Calculated properties

We ran AM05 on Sc6Pb2S [P-3m1] and found that its density of states within about 0.4 eV of the Fermi level is 1.175 states/eV per atom.
We ran OFR2 on BaHfAs2 [R-3m] and found that its density of states within about 0.4 eV of the Fermi level is 0.176 states/eV per atom.
When neutral As on the Sn site in tin arsenide (SnAs) [I4mm] (supercell size: 32 atoms) is calculated with DFT-r2SCAN, the density of states within about 0.4 eV of the Fermi level is 0.275 states/eV per atom.
When a neutral Ge vacancy (site 3 of 4) in Y3Mn2Ge7 [P2/m] (24-atom cell) is calculated with DFT-HSE06, the density of states within about 0.4 eV of the Fermi level is 0.391 states/eV per atom, the spin polarisation near the Fermi level is -16.06 %, the net spin moment of the cell is 11.79 μB and the largest spin moment on one atom is 3.555 μB.
When In substituting for Sn (site 3 of 5) in Sn5Ge9 [Imm2] (1 in 10) is calculated with DFT-HSE06, the density of states within about 0.4 eV of the Fermi level is 0.130 states/eV per atom.
We ran BEEF-vdW on LaRh3In4 intermetallic [Im-3m] and found that its density of states within about 0.4 eV of the Fermi level is 1.221 states/eV per atom and its highest zone-centre vibration of the computed cell is 211.0 cm⁻¹.
We ran SCAN+rVV10 on a neutral Ir vacancy defect (site 1 of 3) in V2Ru3Ir3 intermetallic [Pm] (supercell size: 32 atoms) and found that its density of states within about 0.4 eV of the Fermi level is 0.886 states/eV per atom.
When substitutional Cd on the Cu site (site 1 of 2) in silver copper oxide AgCu2O4 [P-1] (Cd doping level: 12.5%) is calculated with DFT-PBEsol, the density of states within about 0.4 eV of the Fermi level is 0.381 states/eV per atom.
When a neutral Al vacancy defect in TiMo2Al2 intermetallic [P4/mbm] (supercell size: 30 atoms) is calculated with r²SCAN-L, the density of states within about 0.4 eV of the Fermi level is 0.476 states/eV per atom.
We ran HISS on a neutral Ti vacancy defect in copper titanium zirconium sulfide CuTiZrS4 [Imma] (supercell size: 28 atoms) (remark: doubtful: the average over energy may be far from the value at the Fermi level itself, and can even change the other way) and found that its density of states within about 0.4 eV of the Fermi level is 0.018 states/eV per atom.
We ran DFT-PBEsol on the barium indium silicide Ba5InSi2 [Fmmm] and found that its density of states within about 0.4 eV of the Fermi level is 0.887 states/eV per atom.
When a neutral Mg interstitial in magnesium arsenide Mg4As3 [I-43d] (supercell size: 56 atoms) is calculated with MS0, the density of states within about 0.4 eV of the Fermi level is 0.274 states/eV per atom.
We ran DFT-HSE06 on a neutral H vacancy defect in potassium magnesium cobalt hydride K2MgCoH6 [P-3] (supercell size: 30 atoms) and found that its density of states within about 0.4 eV of the Fermi level is 0.183 states/eV per atom.
We ran MS1 on BaMg6Ga4 intermetallic [P-6m2] and found that its density of states within about 0.4 eV of the Fermi level is 0.322 states/eV per atom.
When CoNiPt2 [P4/mmm] is calculated with DFT-PBEsol, the density of states within about 0.4 eV of the Fermi level is 1.340 states/eV per atom, the spin polarisation near the Fermi level is -52.98 %, the largest spin moment on one atom is 1.884 μB, the orbital moment of the most magnetic element is 0.109 μB and the energy of mixing from CoPt and NiPt in the P4/mmm structure is 6.452 meV/atom.
When substitutional Mn on the Fe site (next to 4 Co, 4 Fe and 4 Ni) in Fe5CoPd2Ni2 intermetallic [P4/mmm] (Mn doping level: 5%) is calculated with DFT-r2SCAN, the density of states within about 0.4 eV of the Fermi level is 0.671 states/eV per atom, the spin polarisation near the Fermi level is -60.91 %, the net spin moment of the cell is 77.86 μB and the largest spin moment on one atom is 3.547 μB.